{"formula": "CsCrBrCl2", "sg": "I4/mcm", "xc": "r2SCAN+U+rVV10", "density [g/cm³]": 4.06, "energy above competing phases [meV/atom]": 20}
{"formula": "silver bismuth sulfide (AgBiS2)", "sg": "Pnma, No. 62", "xc": "r2SCAN+D4", "density [g/cm³]": 6.40, "energy above competing phases [meV/atom]": 32, "observed": "AgBiS2 (matildite, P-3m1): density 6.9 g/cm³ (specific gravity of mineral)"}